When the neutral point defect V_Ge (site 4 of 10) in triclinic Ge₁₀Si₅C in P1 (32-atom cell, chemical potentials of the pure elements) is calculated with r2SCAN, the defect formation energy is 2.2 eV.

We ran PBEsol+DMFT on LaRh3Ga2 in P6/mmm and found that its maximum PM-phase persistent d-shell moment is 0.038 μB and its maximum short-time (τ = 0) d-shell moment is 1.192 μB.